Computed values

Q: What does vdW-DF give for lead at the hafnium position (8-fold site) in hexagonal hafnium germanide (Hf5Ge3) in P6_3/mcm, #193 (1 of 20 replaced)?
A: The density of electronic states g(E) within roughly 0.4 eV on either side of the Fermi level is 0.534 states/eV per atom.

Task: estimate the vdW-DF3-opt1 result for a neutral tungsten vacancy defect (next to 4 Ta and 4 W) in rhombohedral Ta2W3 intermetallic in R-3m, #166 (periodic cell with 35 atoms).
Answer: density of electronic states g(E) within roughly 0.4 eV on either side of the Fermi level 0.582 states/eV per atom

Q: What does r2SCAN meta-GGA give for a neutral Ti vacancy (site 2 of 2) in Ti3InS6 in P-3m1 (30-atom cell)?
A: The density of electronic states g(E) within roughly 0.4 eV on either side of the Fermi level is 0.270 states/eV per atom.

Task: estimate the MS-PBEl result for a neutral technetium-on-thallium antisite in cubic thallium technetium chloride (Tl2TcCl6) in Fm-3m, #225 (periodic cell with 36 atoms) (remark: doubtful: the average over energy may be far from the value at the Fermi level itself, and can even change the other way).
Answer: density of electronic states g(E) within roughly 0.4 eV on either side of the Fermi level 0.908 states/eV per atom

Q: What does DFT-LDA give for As substituting for Sb in NiSbS in P213 (1 in 8)?
A: The density of electronic states g(E) within roughly 0.4 eV on either side of the Fermi level is 0.485 states/eV per atom.

Q: What does rev-vdW-DF2 give for monoclinic Cu6Zn6In intermetallic in C2/m, #12?
A: The density of electronic states g(E) within roughly 0.4 eV on either side of the Fermi level is 0.222 states/eV per atom.

Task: estimate the r2SCAN+rVV10 result for tetragonal Y3Ru2Ni intermetallic in P4/mmm, #123.
Answer: density of electronic states g(E) within roughly 0.4 eV on either side of the Fermi level 0.475 states/eV per atom

Task: estimate the HSE06 hybrid DFT result for a neutral C vacancy in Nb4V2CN5 in P3m1 (48-atom cell).
Answer: density of electronic states g(E) within roughly 0.4 eV on either side of the Fermi level 0.238 states/eV per atom

Task: estimate the HSE06 hybrid DFT result for nickel at the palladium position (site 2 of 2) in monoclinic yttrium palladium phosphide (YPd4P2) in C2/m, #12 (1 of 16 replaced).
Answer: density of electronic states g(E) within roughly 0.4 eV on either side of the Fermi level 0.293 states/eV per atom

Task: estimate the r2SCAN meta-GGA result for Ti5Rh4Pd in P4/mmm.
Answer: density of electronic states g(E) within roughly 0.4 eV on either side of the Fermi level 1.087 states/eV per atom

Task: estimate the GGA-PBEsol result for tantalum at the titanium position in tetragonal TiRh3In2 intermetallic in P4/mmm, #123 (1 of 4 replaced).
Answer: density of electronic states g(E) within roughly 0.4 eV on either side of the Fermi level 0.617 states/eV per atom

Task: estimate the r2SCAN meta-GGA result for tetragonal LiNi14Au5 intermetallic in I4/m, #87.
Answer: density of electronic states g(E) within roughly 0.4 eV on either side of the Fermi level 1.068 states/eV per atom, spin polarization near the Fermi level -70.67 % and maximum atom-resolved spin moment 0.703 Bohr magnetons

Task: estimate the r2SCAN+SOC result for P substituting for N in NbCrN in P4/nmm (1 in 8).
Answer: density of electronic states g(E) within roughly 0.4 eV on either side of the Fermi level 0.380 states/eV per atom

Task: estimate the GGA-PBEsol result for Sc substituting for Ir in B2 IrAl in Pm-3m (3.12% Sc).
Answer: density of electronic states g(E) within roughly 0.4 eV on either side of the Fermi level 0.377 states/eV per atom

Task: estimate the HSE12s+SOC result for tetragonal tantalum selenide (Ta2Se) in P4/nmm, #129.
Answer: density of electronic states g(E) within roughly 0.4 eV on either side of the Fermi level 0.443 states/eV per atom

Task: estimate the r2SCAN+rVV10+SOC result for PdAuAg4 in C2/m.
Answer: density of electronic states g(E) within roughly 0.4 eV on either side of the Fermi level 0.276 states/eV per atom

Q: What does r2SCAN meta-GGA give for O substituting for C (site 3 of 3) in Zr2Ta3C5 in R-3m (20% O)?
A: The density of electronic states g(E) within roughly 0.4 eV on either side of the Fermi level is 0.371 states/eV per atom.

Q: What does rMS-RPBEl give for Y substituting for In in L12 Pt3In in Pm-3m (1 in 8)?
A: The density of electronic states g(E) within roughly 0.4 eV on either side of the Fermi level is 0.666 states/eV per atom.

Q: What does r2SCAN+rVV10 give for platinum at the palladium position (next to 2 Bi, 2 Mn and 8 Pd) in tetragonal MnPd6Bi intermetallic in P4/mmm, #123 (1 of 24 replaced)?
A: The density of electronic states g(E) within roughly 0.4 eV on either side of the Fermi level is 0.597 states/eV per atom, the spin polarization near the Fermi level is -1.89 %, the total spin moment per cell is 19.75 Bohr magnetons and the maximum atom-resolved spin moment is 4.327 Bohr magnetons.

Q: What does LDA (VWN) give for Pt substituting for Ge in MnCo2Ge in Fm-3m (1 in 8)?
A: The density of electronic states g(E) within roughly 0.4 eV on either side of the Fermi level is 0.651 states/eV per atom and the maximum atom-resolved spin moment is 2.908 Bohr magnetons.

Task: estimate the rev-vdW-DF2 result for zirconium at the tantalum position (next to 3 Ge, 5 Si, 2 Ta and 2 Ti) in monoclinic ordered TaTi3Si2.5Ge1.5 in Pm, #6 (1 of 4 replaced).
Answer: density of electronic states g(E) within roughly 0.4 eV on either side of the Fermi level 0.586 states/eV per atom

Task: estimate the r2SCAN meta-GGA result for orthorhombic barium lanthanum magnesium silicide (BaLaMg5Si3) in Imm2, #44.
Answer: density of electronic states g(E) within roughly 0.4 eV on either side of the Fermi level 0.343 states/eV per atom and mixing energy relative to La2Mg5Si3 and Ba2Mg5Si3 in the P4mm structure 20.85 meV atom⁻¹

Q: What does GGA-PBEsol give for monoclinic yttrium iridium oxide (Y5Ir2O12) in C2/m, #12?
A: The density of electronic states g(E) within roughly 0.4 eV on either side of the Fermi level is 0.395 states/eV per atom, the spin polarization near the Fermi level is -3.76 %, the modulus of rigidity (Hill average) is 67.12 GPa, the aggregate Young's modulus Y (VRH) is 176.8 GPa, the maximum atom-resolved spin moment is 0.132 Bohr magnetons and the Poisson's ratio from the Hill-averaged bulk and shear moduli is 0.317.

Task: estimate the HSE06 hybrid DFT result for niobium at the titanium position in cubic titanium silicide (Ti3Si) in Pm-3n, #223 (1 of 24 replaced) (remark: doubtful: the cells may differ in a second way, such as a distortion that only some of them made, so their differences needn't come from the stated change).
Answer: density of electronic states g(E) within roughly 0.4 eV on either side of the Fermi level 0.955 states/eV per atom

Task: estimate the rev-vdW-DF2 result for tetragonal TiPt6Ga intermetallic in P4/mmm, #123.
Answer: density of electronic states g(E) within roughly 0.4 eV on either side of the Fermi level 0.486 states/eV per atom

Q: What does r2SCAN+rVV10+SOC give for the neutral carbon interstitial in orthorhombic Y3Co2Al9 intermetallic in Immm, #71 (periodic cell with 28 atoms)?
A: The density of electronic states g(E) within roughly 0.4 eV on either side of the Fermi level is 0.329 states/eV per atom.

Q: What does r2SCAN meta-GGA give for Ag substituting for Nb in C15 NbCr2 in Fd-3m (1 in 8)?
A: The density of electronic states g(E) within roughly 0.4 eV on either side of the Fermi level is 0.848 states/eV per atom.

Task: estimate the r2SCAN+SOC result for a neutral copper-on-zinc antisite in hexagonal Hf3Cu2Zn3 intermetallic in P-62m, #189 (periodic cell with 24 atoms).
Answer: density of electronic states g(E) within roughly 0.4 eV on either side of the Fermi level 0.714 states/eV per atom

Task: estimate the GGA-PBEsol result for iron at the gold position (4-fold site) in rhombohedral nickel gold telluride (Ni3Au3Te8) in R-3m, #166 (1 of 6 replaced).
Answer: density of electronic states g(E) within roughly 0.4 eV on either side of the Fermi level 0.642 states/eV per atom, spin polarization near the Fermi level -1.67 %, total spin moment per cell 1.592 Bohr magnetons and maximum atom-resolved spin moment 2.016 Bohr magnetons

Task: estimate the GGA-PBEsol result for Si substituting for Ga in Sr5Ga2Bi in Fmmm (1 in 8).
Answer: density of electronic states g(E) within roughly 0.4 eV on either side of the Fermi level 0.785 states/eV per atom

Q: What does rev-vdW-DF2 give for a neutral Pd vacancy in Pd3In in P63/mmc (24-atom cell)?
A: The density of electronic states g(E) within roughly 0.4 eV on either side of the Fermi level is 0.752 states/eV per atom.

Task: estimate the r2SCAN+SOC result for Rh3Mg2Ga in P4/mmm.
Answer: density of electronic states g(E) within roughly 0.4 eV on either side of the Fermi level 0.405 states/eV per atom